Computed values

Calculations on Li$_4$UO$_5$ [I4/m, No. 87] (ε$_{biax}$ = +2.25% in the (001) plane) with r2SCAN yield an E(ε) − E(0) of 4.501 meV per atom and an average in-plane stress (σ$_{xx}$ + σ$_{yy}$)/2 (tensile > 0) of 3.009 GPa.
Calculations on WCo$_7$ [Fm-3m, No. 225] (ε$_{biax}$ = +1% in the (001) plane) with PBEsol yield a density of states N(E) averaged over approximately E$_F$ ± 0.2 eV of 1.042 states/eV per atom, a spin polarisation near the Fermi level of -49.16 %, a highest spin magnetic moment among all atomic sites of 1.830 μB, a magnetocrystalline anisotropy energy (MAE, easy axis positive) of -0.035 meV per atom, a uniaxial magnetocrystalline anisotropy constant K$_u$ (positive for easy axis) of -0.516 MJ/m³ and an orbital part of the moment on the most strongly magnetic element of 0.051 μB.
Calculations on InGaMgO$_4$ [R3m, No. 160] (ε$_{biax}$ = -0.8% in the (0001) plane) with optB88-vdW yield a conduction-band effective mass of 0.23 mₑ.
Calculations on CsCl-type cobalt monosilicide [Pm-3m, No. 221] (ferromagnetic (111) planes stacked antiferromagnetically) with WC (remark: doubtful: it includes the strain energy of another functional's geometry) yield an energy difference ΔE relative to the calculation started from ferromagnetic (FM) order of 11.41 meV per Co atom.
With PET-OMat-S (machine-learned potential), we obtain for CrCo$_2$PdN [P4/mmm, No. 123] a lowest q = 0 optical phonon frequency ν$_{opt}$ (minus sign if imaginary) of 102.9 1/cm.
With PBEsol+DMFT, we obtain for Fe$_2$In$_3$ [P-3m1, No. 164] (ε$_{biax}$ = +2% in the (0001) plane, all other strains zero) a largest long-lived d-shell local moment in the paramagnetic state of 1.885 μB, a highest instantaneous on-site magnetic moment of the d electrons of 2.338 μB and a mass enhancement factor of 5.097.
With SevenNet-0 (machine-learned potential), we obtain for Mg3VCo4 [R-3m] an average volume per atom of 13.2 Å³/atom.
With MACE-MPA-0 (machine-learned potential), we obtain for Bi$_2$SO$_6$ [Cmce, No. 64] an average volume per atom of 12.3 Å³/atom.
Calculations on RbFeF$_6$ [R-3, No. 148] (using the KFeF$_6$ cell parameters) with PBEsol yield an average nearest-neighbour interatomic distance of 1.902 Å and an average distance from the Rb site to its 12 nearest neighbors of 2.899 Å.
With r2SCAN, we obtain for In$_5$GaAs$_3$Sb$_3$ [Pmm2, No. 25] (ε$_{biax}$ = +1.5% in the (100) plane, all other strains zero) (remark: doubtful) a 589 nm extinction coefficient of 1.373.
With HSEsol, we obtain for Sr$_3$Au$_2$Sn$_3$Pb [P1, No. 1] (Cm chemical order, 67% hetero-pairs) a density of states N(E) averaged over approximately E$_F$ ± 0.4 eV of 0.315 states/eV per atom.
With PBEsol, we obtain for Sn$_2$BiSbTe$_5$ [P1, No. 1] (P1 chemical order, 67% hetero-pairs) an average volume per atom of 33.0 Å³/atom.
With PET-OMat-S (machine-learned potential), we obtain for Sr$_2$V$_2$O$_5$ [Pmmm, No. 47] an average volume per atom of 13.7 Å³/atom.
Calculations on Nb5Mo [Cmmm] with PET-OMat-S (machine-learned potential) yield a compression modulus of 181 GPa.
Calculations on LaCuAuGa2 [I-4m2] with PET-OMAD-S (machine-learned potential) (remark: without LO-TO splitting) yield a highest phonon wavenumber at q = 0 (without LO–TO splitting) of 203 1/cm.
With WC, we obtain for dihafnium nitride [P4$_2$/mnm, No. 136] an average volume per atom of 15.1 Å³/atom.